| Compound | Space group | System | Functional | Result | experiment |
|---|---|---|---|---|---|
| TiWN₂ | P6̄m2, hexagonal | - | r²SCAN | density 10.89 g/cm³; cohesive energy 6.71 eV/atom; states at Fermi level 0.145 per eV per atom | - |
| MnO2 | I4/m | - | r²SCAN+U | density 4.27 g/cm³; energy above competing phases 8 meV/atom | density 4.21 g/cm³ (α) |
| Hf₃SnO₇ | P2₁/c, monoclinic | - | r²SCAN | density 9.11 g/cm³; energy above competing phases 19 meV/atom; cohesive energy 7.19 eV/atom | - |
| cubic GeTe | Fm-3m | - | r²SCAN+rVV10 | density 6.33 g/cm³; energy above competing phases 49 meV/atom; cohesive energy 3.30 eV/atom | density 6.16 g/cm³ (cubic, 298 K); GeTe (R3m): cohesive energy 589 kJ/mol (heats of formation) |
| NbWTe₄ | Cm, monoclinic | - | r²SCAN+rVV10 | density 8.34 g/cm³; energy above competing phases 18 meV/atom; cohesive energy 4.51 eV/atom; states at Fermi level 0.38 per eV per atom | - |
| betaII-Li₂CoSiO₄ | - | - | r²SCAN+U | density 3.38 g/cm³; energy above competing phases -31 meV/atom | - |
| Li₂Ta₇C₆N₂ | P3̄m1, trigonal | - | r²SCAN | density 12.75 g/cm³; energy above competing phases 23 meV/atom; cohesive energy 7.48 eV/atom; states at Fermi level 0.26 per eV per atom | - |
| CsPb₁₄GdS₁₆ | P4/mmm, tetragonal | - | r²SCAN+rVV10 | density 7.19 g/cm³; energy above competing phases 42 meV/atom; cohesive energy 3.85 eV/atom | - |
| TaMoO4 | I41md | - | r²SCAN | density 7.95 g/cm³; energy above competing phases 49 meV/atom; cohesive energy 6.67 eV/atom | - |
| HfV26N27 | P-6m2 | - | r²SCAN | density 6.70 g/cm³; energy above competing phases 37 meV/atom; cohesive energy 6.09 eV/atom; states at Fermi level 0.20 per eV per atom | - |
| ThNi2 | Cmmm | no spin | r²SCAN | density 10.68 g/cm³; cohesive energy 5.45 eV/atom; states at Fermi level 1.036 per eV per atom | - |
| NaBaTeF | P4/nmm, tetragonal | - | r²SCAN | density 4.61 g/cm³; energy above competing phases 19 meV/atom; cohesive energy 4.08 eV/atom | - |